We ran r2SCAN-D4/SMD//B3LYP-D4 on the aqueous cleavage of the Ge-Ge bond of Ge(GeH3)(OH)2-GeH3 (a cluster model of germanium) by HF with acetic acid (3 further explicit waters, etchant at 1 mol/L, its parts already together, associative path) (remark: this method missed its lab check) and found that its relative free energy of the product complex (PC) at 25 °C, with the sum of the isolated reactants set to zero is -8.5 kJ mol⁻¹.